DFT results

formula	space group	system	functional	remark	formation energy [eV]
ordered Cd0.5Zn0.5S0.125Se0.875	P3m1	neutral F in an interstitial position, 48-atom cell, from the pure elements	r2SCAN meta-GGA	-	-1.80
Fe4Pt3Pd	P4/mmm	neutral Pd-on-Fe antisite defect, 32-atom cell, from the pure elements	r2SCAN+rVV10	doubtful: it includes the strain energy of another functional's geometry	0.19
InAl5As5Sb	Cm	neutral As vacancy (site 2 of 5), 36-atom cell, from the pure elements	HSE06 hybrid DFT	doubtful: it includes the strain energy of another functional's geometry	4.00
ScInS3	-	neutral S vacancy defect (next to 2 In and 1 Sc) in a sheet, 20-atom cell, from the pure elements	GGA-PBEsol	-	1.86